Simulation summary

PdNiIn4 (space group P4/mmm) by PET-OMat-S (machine-learned potential) → C44 26.67 GPa, νH 0.340, longitudinal acoustic velocity (polycrystalline average) 3.655 km/s, transverse sound velocity vt of the polycrystalline aggregate 1.801 km/s, Debye temperature ΘD from the average sound velocity 217.0 K
CoTa (space group P4/mmm, tetragonal), cell parameters taken from TaPd by HSE12s → C44 78.76 GPa, maximum atom-resolved spin moment 1.990 μB